compound, case, theory, remark, ¹⁷O quadrupole coupling constant (C_Q) [MHz]
amorphous InGaZnO4 of low density (5.24 g/cm³), "O atom (bonded to 2 In and 2 Zn; 3.18 Å from the defect) at interstitial H (charge +1; as a hydroxyl; nearest metals Ga at 2.3 Å, Zn at 2.6 Å, Zn at 2.8 Å, Ga at 3.3 Å and In at 3.5 Å)", LAK on r2SCAN geometries, such values missed their lab check; a learned potential made the glass, -1.17